First-principles data

compound	case	method	energy of the broken-symmetry quartet relative to the broken-symmetry doublet [kJ/mol]
gaseous Co(iPr-dad)2	iPr-dad: 1,4-diisopropyl-1,4-diazabutadiene	r2SCAN-D4//PBE0-D3(BJ)	37.8